[r2SCAN on HSE06 geometries] zinc blende SiGe in No. 216, Hg_Si center, an ordered alloy, charge +1, spin 3/2, about Td symmetry, nucleus: Ge with 4 Si at 2.40 Å, 6.08 Å from the atom with the most spin, mean of 12 alike (remark: the ground state is unsure; probably depends on the cell's size; sensitive to the k-mesh; the isotropic part lacks core polarization): isotropic ⁷³Ge hyperfine constant = -1.78 MHz, anisotropic ⁷³Ge hyperfine coupling constant b (A∥ = a + 2b) = -0.68 MHz